DFT results

A neutral Na vacancy in NaCdSb (Pnma) (24-atom cell, from the pure elements) was studied in PBEsol, where its defect formation energy equals 1.35 eV.
Within LAK, the neutral point defect V_O in scheelite-type AgReO₄ (24-atom cell, from the pure elements) (remark: doubtful: it includes the strain energy of another functional's geometry) is found to have a defect formation energy of 4.11 eV.
The neutral point defect C_Si (next to 1 C) in C1 Ge2 Si3 (No. 156) (24-atom cell, from the pure elements) was studied in PET-OMat-S (machine-learned potential), where its defect formation energy equals 1.23 eV.
The neutral point defect Pd_Pt in Pd1 Pt1 S1 Te1 (No. 25) (32-atom cell, from the pure elements) was studied in SevenNet-0 (machine-learned potential), where its defect formation energy equals -0.22 eV.
Within r2SCAN, a neutral Sn-on-Se antisite (site 1 of 2) in Pb3Sn2S3Se2 (Cm) (30-atom cell, from the pure elements) (remark: doubtful: it includes the strain energy of another functional's geometry) is found to have a defect formation energy of 2.63 eV.
A neutral W-on-Mo antisite in WMoB4 (R3m) (24-atom cell, from the pure elements) was studied in r2SCAN (remark: doubtful: it includes the strain energy of another functional's geometry), where its defect formation energy equals 0.34 eV.
A neutral O interstitial in SnSiGe2 (R3m) (32-atom cell, from the pure elements) was studied in r2SCAN (remark: doubtful: it includes the strain energy of another functional's geometry), where its defect formation energy equals -2.55 eV.
The neutral point defect V_H (site 1 of 2) in alpha-LiH₂N (No. 82) (32-atom cell, from the pure elements) was studied in r2SCAN+D3(BJ) (remark: doubtful: it includes the strain energy of another functional's geometry), where its defect formation energy equals 2.34 eV.
Within PET-OMat-S (machine-learned potential), the neutral point defect V_N (site 4 of 6) in Al1 Ga4 In1 N6 (No. 156) (36-atom cell, from the pure elements) is found to have a defect formation energy of 2.84 eV.
The neutral point defect V_Ga (site 1 of 2) in Ga1 In2 N3 (No. 156) (36-atom cell, from the pure elements) was studied in PET-OMat-S+D3(BJ) (machine-learned potential), where its defect formation energy equals 6.40 eV.
A neutral Ge vacancy (next to 4 Ge) in SnGe7 (P-43m) (32-atom cell, Ge-rich) was studied in SevenNet-0 (machine-learned potential), where its defect formation energy equals 0.99 eV.
Within SevenNet-0 (machine-learned potential), the neutral point defect V_O (next to 2 Nb) in Nb1 O6 Sr2 Ti1 (No. 123) (30-atom cell, from the pure elements) is found to have a defect formation energy of 5.49 eV.